Calculated properties

Formula; Method; Remark; Computed optical band gap (Tauc) [eV]
non-crystalline Sb5Se95; r²SCAN with HSE06's shift; "a learned potential made the glass; this method failed a lab check: Tauc gap, between like materials"; 1.45